Calculated properties

BiMg2O2(PO4) (space group Cmcm), (010) slab, 2 O termination above P, from the bulk band edges / HSE06 / valence band maximum below the vacuum level 9.05 eV
C2H3CuN4S (space group P21/c), (100) slab, H (out of CH) termination above C (out of CH) and 2 H, from the bulk band edges / HSE06 / valence band maximum below the vacuum level 4.22 eV
cubic Dy2O3, (110) slab, Dy termination above Dy2O6, Dy, DyO2, O, 2 Dy, O, DyO2 and Dy3O6, from the bulk band edges / HSE06 (remark: 4f levels left out) / valence band maximum below the vacuum level 5.78 eV
Mg2CdSeS2 (space group Cmc21), (310) slab, MgCdSeS termination above MgS, from the bulk band edges / HSE06 / valence band maximum below the vacuum level 7.01 eV
Ba2Mg2P3 (space group C2/m), (100) slab, Ba termination above P, from the bulk band edges / HSE06 / valence band maximum below the vacuum level 1.77 eV
RuGa3 (space group P42/mnm), (111) surface, ending in 2 Ga over Ru, from the bulk band edges / HSE06 / valence band maximum below the vacuum level 4.61 eV
C4H4BrCsN2O3 (space group P21/c), (001) surface, ending in H over O, from the bulk band edges / HSE06 / valence band maximum below the vacuum level 6.59 eV
ZnSiSb2 (space group I-42d), (110) slab, ZnSiSb2 termination above ZnSiSb2, from the bulk band edges / r2SCAN+rVV10 / valence band maximum below the vacuum level 4.71 eV